Crystal, Space group, Functional, Remark, Formation enthalpy [eV/atom]
In₂Al₄P₃Sb₃, "P3m1, no. 156", WC, doubtful: it includes the strain energy of another functional's geometry, -0.22
SrHgIn₃, "I4mm, no. 107", TM, doubtful: it includes the strain energy of another functional's geometry, -0.34
Ti₂Nb₂WRu₃, "I4mm, no. 107", r2SCAN+rVV10, doubtful: it includes the strain energy of another functional's geometry, -0.43
Eu₂BiSb₂, "Immm, no. 71", BEEF-vdW, doubtful: it includes the strain energy of another functional's geometry, -0.74
NbMoPtNi, "Pmmm, no. 47", r2SCAN meta-GGA, -, -0.31
Pb₂HfSnO₆, "P4/mmm, no. 123", SevenNet-l3i5 (machine-learned potential), -, -1.96
TiV₂Fe, "Immm, no. 71", RPA@r2SCAN, -, -0.15
KrF₃, "P2₁/c, no. 14", HSE06+D3(BJ), doubtful: it includes the strain energy of another functional's geometry, 0.13